the ordered Rb0.5K0.5Cl(110) surface [P4/mmm, tetragonal] (13.1 Å thick) was studied in HSE06@PBE, where its ionization energy equals 7.1 eV.

Within GGA-PBE, the Cd4LaNaP4(100) surface [P2/m, monoclinic] (21.0 Å thick) is found to have an ionization energy of 4.3 eV.

Within LDA, the ordered Mg0.5Zn0.5Se(11-20) surface [P3m1, trigonal] (6.1 Å thick) is found to have an ionization energy of 6.2 eV.

Within PBE+D3(BJ), the (110) surface of CsRbSnBr6 [F-43m] (15.7 Å film) is found to have an ionization energy of 6.4 eV.